First-principles data

- hafnium orthosilicate [I41/amd, no. 141], pair made of substitutional phosphorus on the silicon site and substitutional titanium on the hafnium site, charge 0, spin 1/2, about C2v symmetry, nucleus: O with 1 Si at 1.63 Å, 1 Ti at 2.09 Å and 1 Hf at 2.21 Å, 2.09 Å from the atom with the most spin, mean of 2 alike: r2SCAN on HSE06 geometries (remark: the sign means little, as η is near 1) ¹⁷O CQ -2.62 MHz
- m-zirconium oxide, pair made of substitutional calcium on the zirconium site and substitutional chlorine on the oxygen site, charge 0, spin 1/2, on the O site with 3 Zr at a mean 2.09 Å, about C1 symmetry, nucleus: O with 3 Zr at 2.06 to 2.18 Å, 2.44 Å from the atom with the most spin: PBEsol on HSE06 geometries (remark: this charge is never the stable one; the sign means little, as η is near 1) ¹⁷O CQ -1.77 MHz
- cubic Y2O3 [Ia-3], Ca on Y's site next to Hf on Y's site, charge +1, spin 1/2, on the Y site with 6 O at a mean 2.28 Å and the Y site with 6 O at a mean 2.28 Å, about C1 symmetry, nucleus: O with 4 Y at 2.25 to 2.33 Å, 2.85 Å from the atom with the most spin: HSE (remark: the sign means little, as η is near 1) ¹⁷O CQ 0.87 MHz, asymmetry of the EFG tensor 0.90
- hafnium dioxide [Pca21, no. 29], substitutional titanium on the hafnium site, charge -2, spin 1, about C1 symmetry, nucleus: O with 3 Hf at 2.11 to 2.17 Å and 1 Ti at 2.19 Å, 2.19 Å from the atom with the most spin: r2SCAN on HSE06 geometries (remark: the electron may be partly the host's own) ¹⁷O CQ -1.35 MHz, Voronoi spin population of the atom 0.030 electrons
- HZO [Pc, no. 7], substitutional cobalt on the hafnium site, polar orthorhombic phase, Hf and Zr in alternate (001) planes, charge -2, spin 3/2, about C1 symmetry, nucleus: O with 2 Zr at 2.08 to 2.20 Å, 1 Hf at 2.16 Å and 1 Co at 2.28 Å, 2.28 Å from the atom with the most spin: r2SCAN on HSE06 geometries ¹⁷O CQ -1.61 MHz, Voronoi spin population of the atom 0.035 electrons
- alpha-aluminium oxide [R-3c, no. 167], pair made of substitutional zirconium on the aluminum site and the hydrogen interstitial, charge -2, spin 1, about C3 symmetry, nucleus: O with 4 Al at 1.84 to 2.00 Å, 3.21 Å from the atom with the most spin, mean of 3 alike: r2SCAN on HSE06 geometries ¹⁷O CQ 2.12 MHz, Voronoi spin population of the atom 0.027 electrons
- low quartz (silicon dioxide), pair made of substitutional sulfur on the oxygen site and the fluorine interstitial, charge 0, spin 1/2, about C1 symmetry, nucleus: O with 2 Si at 1.61 to 1.62 Å, 2.88 Å from the atom with the most spin: r2SCAN on HSE06 geometries ¹⁷O CQ -5.19 MHz, Voronoi spin population of the atom 0.029 electrons
- β-gallia, pair made of substitutional magnesium on the gallium site and substitutional sulfur on the oxygen site, charge 0, spin 1/2, on the O site with 3 Ga at a mean 1.91 Å and the Ga site with 6 O at a mean 2.00 Å, about C1 symmetry, nucleus: O with 3 Ga at 1.88 to 2.04 Å, 2.49 Å from the atom with the most spin: r2SCAN on HSE06 geometries (remark: this charge is never the stable one) ¹⁷O CQ 3.55 MHz, Voronoi spin population of the atom 0.267 electrons
- magnesia, pair made of substitutional boron on the magnesium site and substitutional fluorine on the oxygen site, charge +1, spin 1/2, about Cs symmetry, nucleus: O with 6 Mg at 2.10 to 2.12 Å, 3.0 Å from the atom with the most spin: r2SCAN on HSE06 geometries ¹⁷O CQ 0.41 MHz, Voronoi spin population of the atom 0.002 electrons
- alpha-quartz germanium oxide, pair made of substitutional yttrium on the germanium site and substitutional yttrium on the germanium site, charge -1, spin 1/2, about C1 symmetry, nucleus: O with 2 Ge at 1.77 to 1.93 Å and 1 Y at 2.37 Å, part of the defect, 2.42 Å from the atom with the most spin: HSE (remark: this charge is never the stable one; the sign means little, as η is near 1) ¹⁷O CQ -5.83 MHz, asymmetry of the EFG tensor 0.93
- rutile titania, substitutional rhenium on the titanium site, charge 0, spin 3/2, about D2h symmetry, nucleus: O with 2 Ti at 1.95 Å and 1 Re at 2.00 Å, 2.0 Å from the atom with the most spin, mean of 4 alike: r2SCAN on HSE06 geometries (remark: the sign means little, as η is near 1) ¹⁷O CQ 2.37 MHz